Simulation summary

gaseous Pd(PF3), name: (trifluorophosphine)palladium by binary-encounter-Bethe (BEB) theory on Hartree-Fock orbitals with an ωB97M-V threshold (remark: not checked against measurements; Hartree-Fock's electronic state may differ from DFT's) → electron-impact ionization rate coefficient (Maxwellian electrons, kT = 2 eV) 3e-16 m³/s, electron-impact ionization rate coefficient (Maxwellian electrons, kT = 3 eV) 2.2e-15 m³/s, electron-impact ionization rate coefficient (Maxwellian electrons, kT = 5 eV) 1.3e-14 m³/s, electron-impact ionization rate coefficient (Maxwellian electrons, kT = 10 eV) 6.6e-14 m³/s
gaseous V(SiH3)3, name: tris(silyl)vanadium by binary-encounter-Bethe (BEB) theory on Hartree-Fock orbitals with an ωB97M-V threshold (remark: not checked against measurements; Hartree-Fock's electronic state may differ from DFT's) → electron-impact ionization rate coefficient (Maxwellian electrons, kT = 2 eV) 1.1e-15 m³/s, electron-impact ionization rate coefficient (Maxwellian electrons, kT = 3 eV) 6.5e-15 m³/s, electron-impact ionization rate coefficient (Maxwellian electrons, kT = 5 eV) 3.4e-14 m³/s, electron-impact ionization rate coefficient (Maxwellian electrons, kT = 10 eV) 1.5e-13 m³/s
gaseous B2Br4, name: diboron tetrabromide by binary-encounter-Bethe (BEB) theory on Hartree-Fock orbitals with an ωB97M-V threshold (remark: not checked against measurements) → electron-impact ionization rate coefficient (Maxwellian electrons, kT = 2 eV) 4.3e-16 m³/s, electron-impact ionization rate coefficient (Maxwellian electrons, kT = 3 eV) 3.9e-15 m³/s, electron-impact ionization rate coefficient (Maxwellian electrons, kT = 5 eV) 2.7e-14 m³/s, electron-impact ionization rate coefficient (Maxwellian electrons, kT = 10 eV) 1.4e-13 m³/s
gaseous CrO2Cl(NH2), name: amidochlorodioxochromium by binary-encounter-Bethe (BEB) theory on Hartree-Fock orbitals with an ωB97M-V threshold (remark: not checked against measurements; its ionization threshold is unsure; Hartree-Fock's electronic state may differ from DFT's) → electron-impact ionization rate coefficient (Maxwellian electrons, kT = 2 eV) 1.1e-16 m³/s, electron-impact ionization rate coefficient (Maxwellian electrons, kT = 3 eV) 1.2e-15 m³/s, electron-impact ionization rate coefficient (Maxwellian electrons, kT = 5 eV) 9.6e-15 m³/s, electron-impact ionization rate coefficient (Maxwellian electrons, kT = 10 eV) 5.9e-14 m³/s
gaseous TaHCl4, name: tetrachlorohydridotantalum by binary-encounter-Bethe (BEB) theory on Hartree-Fock orbitals with an ωB97M-V threshold (remark: not checked against measurements; Hartree-Fock's electronic state may differ from DFT's) → electron-impact ionization rate coefficient (Maxwellian electrons, kT = 2 eV) 2e-16 m³/s, electron-impact ionization rate coefficient (Maxwellian electrons, kT = 3 eV) 2.2e-15 m³/s, electron-impact ionization rate coefficient (Maxwellian electrons, kT = 5 eV) 1.8e-14 m³/s, electron-impact ionization rate coefficient (Maxwellian electrons, kT = 10 eV) 1e-13 m³/s
gaseous PtCl2(CO), name: carbonyldichloroplatinum by binary-encounter-Bethe (BEB) theory on Hartree-Fock orbitals with an ωB97M-V threshold (remark: not checked against measurements; Hartree-Fock's electronic state may differ from DFT's) → electron-impact ionization rate coefficient (Maxwellian electrons, kT = 2 eV) 2.3e-16 m³/s, electron-impact ionization rate coefficient (Maxwellian electrons, kT = 3 eV) 2.2e-15 m³/s, electron-impact ionization rate coefficient (Maxwellian electrons, kT = 5 eV) 1.6e-14 m³/s, electron-impact ionization rate coefficient (Maxwellian electrons, kT = 10 eV) 8.6e-14 m³/s
gaseous AlCl2(NH3), name: amminedichloroaluminium by binary-encounter-Bethe (BEB) theory on Hartree-Fock orbitals with an ωB97M-V threshold (remark: not checked against measurements) → electron-impact ionization rate coefficient (Maxwellian electrons, kT = 2 eV) 7.8e-16 m³/s, electron-impact ionization rate coefficient (Maxwellian electrons, kT = 3 eV) 4.4e-15 m³/s, electron-impact ionization rate coefficient (Maxwellian electrons, kT = 5 eV) 2.3e-14 m³/s, electron-impact ionization rate coefficient (Maxwellian electrons, kT = 10 eV) 1e-13 m³/s
gaseous Mo(cod), name: (1,5-cyclooctadiene)molybdenum by binary-encounter-Bethe (BEB) theory on Hartree-Fock orbitals with an ωB97M-V threshold (remark: not checked against measurements; Hartree-Fock's electronic state may differ from DFT's) → electron-impact ionization rate coefficient (Maxwellian electrons, kT = 2 eV) 1.9e-15 m³/s, electron-impact ionization rate coefficient (Maxwellian electrons, kT = 3 eV) 1e-14 m³/s, electron-impact ionization rate coefficient (Maxwellian electrons, kT = 5 eV) 4.9e-14 m³/s, electron-impact ionization rate coefficient (Maxwellian electrons, kT = 10 eV) 2.1e-13 m³/s
gaseous HfMe(OMe), name: methoxo(methyl)hafnium by binary-encounter-Bethe (BEB) theory on Hartree-Fock orbitals with an ωB97M-V threshold (remark: not checked against measurements; Hartree-Fock's electronic state may differ from DFT's) → electron-impact ionization rate coefficient (Maxwellian electrons, kT = 2 eV) 1.9e-15 m³/s, electron-impact ionization rate coefficient (Maxwellian electrons, kT = 3 eV) 8e-15 m³/s, electron-impact ionization rate coefficient (Maxwellian electrons, kT = 5 eV) 3.2e-14 m³/s, electron-impact ionization rate coefficient (Maxwellian electrons, kT = 10 eV) 1.2e-13 m³/s
gaseous Pt(allyl)2, name: bis(allyl)platinum by binary-encounter-Bethe (BEB) theory on Hartree-Fock orbitals with an ωB97M-V threshold (remark: not checked against measurements; Hartree-Fock's electronic state may differ from DFT's) → electron-impact ionization rate coefficient (Maxwellian electrons, kT = 2 eV) 8.5e-16 m³/s, electron-impact ionization rate coefficient (Maxwellian electrons, kT = 3 eV) 5.5e-15 m³/s, electron-impact ionization rate coefficient (Maxwellian electrons, kT = 5 eV) 3.1e-14 m³/s, electron-impact ionization rate coefficient (Maxwellian electrons, kT = 10 eV) 1.5e-13 m³/s
gaseous AsOBr, name: bromooxoarsenic by binary-encounter-Bethe (BEB) theory on Hartree-Fock orbitals with an ωB97M-V threshold (remark: not checked against measurements) → electron-impact ionization rate coefficient (Maxwellian electrons, kT = 2 eV) 1.9e-16 m³/s, electron-impact ionization rate coefficient (Maxwellian electrons, kT = 3 eV) 1.7e-15 m³/s, electron-impact ionization rate coefficient (Maxwellian electrons, kT = 5 eV) 1.1e-14 m³/s, electron-impact ionization rate coefficient (Maxwellian electrons, kT = 10 eV) 6e-14 m³/s
gaseous Ga(O2CH)2, name: bis(formato)gallium by binary-encounter-Bethe (BEB) theory on Hartree-Fock orbitals with an ωB97M-V threshold (remark: not checked against measurements) → electron-impact ionization rate coefficient (Maxwellian electrons, kT = 2 eV) 1.8e-16 m³/s, electron-impact ionization rate coefficient (Maxwellian electrons, kT = 3 eV) 1.4e-15 m³/s, electron-impact ionization rate coefficient (Maxwellian electrons, kT = 5 eV) 9.8e-15 m³/s, electron-impact ionization rate coefficient (Maxwellian electrons, kT = 10 eV) 5.8e-14 m³/s